DFT results

compound  theory  remark  bond dissociation enthalpy at 298 K [kJ mol⁻¹]
gas-phase reaction RuO2 → RuO + O  r2SCAN-D4//PBE0-D3(BJ)  not checked against measurements; spin-orbit coupling is treated only roughly  517.9
gas-phase reaction PdI2 → PdI + I  ωB97M(2)//PBE0-D3(BJ)  not checked against measurements  174.3